Calculated properties

1. NiCoTiSi<sub>6</sub> [P3m1], neutral H at an interstitial site, 36-atom cell, from the pure elements: PET-OMAD-S (machine-learned potential) energy of formation 0.10 eV
2. WTaS2Se2 [P-6m2], neutral W-on-Ta antisite, 24-atom cell, from the pure elements: rev-vdW-DF2 energy of formation 0.68 eV
3. Cs2Mg2Br3I3 [P-6m2], V_Cs^{×} (site 2 of 2), 30-atom host supercell, chemical potentials taken from the elemental phases: MACE-MPA-0 (machine-learned potential) energy of formation 3.13 eV
4. Co4AlLiSe8 [#216], neutral selenium vacancy (next to 1 Al and 3 Co), 28-atom host supercell, chemical potentials taken from the elemental phases: revPBE (remark: doubtful: it includes the strain energy of another functional's geometry) energy of formation 2.36 eV
5. 6R-CaSi2 [R-3m], neutral Si vacancy (site 1 of 2), 24-atom cell, Ca-rich: LDA (remark: doubtful: it includes the strain energy of another functional's geometry) energy of formation 0.56 eV
6. CrTiC<sub>2</sub> [R-3m], neutral Ti-on-Cr antisite defect, 28-atom cell, from the pure elements: PBEsol energy of formation -1.67 eV
7. GaN, neutral Li at an interstitial site, under +2% of biaxial strain in the (0001) plane, 36-atom cell, Ga-rich: PET-OMat-S (machine-learned potential) energy of formation 0.86 eV
8. ordered In<sub>0.625</sub>Al<sub>0.375</sub>N [Cm], neutral N vacancy (site 6 of 8), 32-atom cell, from the pure elements: PBE+D3 (remark: doubtful: it includes the strain energy of another functional's geometry) energy of formation 3.43 eV
9. SnZnAs<sub>2</sub> [R3m], neutral Zn-on-As antisite defect (next to 1 Sn and 3 Zn), 28-atom cell, from the pure elements: PBEsol energy of formation 1.80 eV
10. ordered GeS<sub>0.5</sub>Se<sub>0.25</sub>Te<sub>0.25</sub> [Pm], neutral S vacancy (site 1 of 2), 32-atom cell, from the pure elements: rVV10 energy of formation 2.45 eV
11. HfZn2Ge [P4/mmm], neutral C interstitial, 32-atom cell, from the pure elements: MACE-MPA-0 (machine-learned potential) energy of formation 0.84 eV
12. GeSi2O6 [C2], neutral Ge vacancy, 36-atom cell, from the pure elements: MACE-MPA-0 (machine-learned potential) energy of formation 12.41 eV
13. ordered Si<sub>0.5</sub>Ge<sub>0.5</sub> [Pmc2<sub>1</sub>], neutral Ge-on-Si antisite defect (next to 3 Ge and 1 Si), 24-atom cell, Ge-rich: PBE energy of formation 0.04 eV
14. ordered Ta<sub>0.5</sub>Nb<sub>0.5</sub>As<sub>0.5</sub>P<sub>0.5</sub> [Imm2], neutral P vacancy, 36-atom cell, from the pure elements: SevenNet-0 (machine-learned potential) energy of formation 3.08 eV
15. ZnCdSiO<sub>4</sub> [I2<sub>1</sub>2<sub>1</sub>2<sub>1</sub>], neutral Cd-on-Si antisite defect, 28-atom cell, from the pure elements: PBEsol energy of formation 10.01 eV
16. ordered Sn<sub>0.8</sub>Ge<sub>0.2</sub>Se<sub>0.2</sub>Te<sub>0.8</sub> [Cm], neutral Se-on-Sn antisite defect (site 3 of 4), 30-atom cell, from the pure elements: PBE (remark: doubtful: it includes the strain energy of another functional's geometry) energy of formation 1.29 eV